First-principles data

amorphous InGaZnO4 of low density (4.75 g/cm³), Ga atom (bonded to 4 O at 1.80 to 1.92 Å), defect-free, quenched sample 7; LAK on r²SCAN geometries (remark: such values missed their lab check; a learned potential made the glass); C_Q(⁷¹Ga): 17.2 MHz
amorphous Ga2O3, Ga atom (bonded to 5 O; 3.75 Å from the defect) at interstitial H (charge -1; as a hydroxyl; nearest metals Ga at 2.4 Å, Ga at 2.7 Å, Ga at 3.6 Å, Ga at 3.7 Å and Ga at 3.7 Å); r²SCAN (remark: such values missed their lab check; a learned potential made the glass; metals trap two of the electrons, and in HSE06 such forms are almost never as stable as charge +1); C_Q(⁷¹Ga): -28.0 MHz; electric field gradient asymmetry parameter: 0.41